Calculated properties

1. Zn on Si's site near the interface of amorphous SiO2 on amorphous InGaZnO4 (model 2), site in the amorphous SiO2 film, 1.6 Å off interface 2, CN = 4 (O): DFT-r2SCAN (remark: one site in one model; a metastable level in HSE06; includes a wider rearrangement of the stack; involves a charge at which the stack's own anions bond to each other; not converged with the cell's size; the same calculation in HSE06 missed its lab check) Fermi level above the amorphous InGaZnO4 VBM at which charge states +1 and 0 have equal formation energy 0.44 eV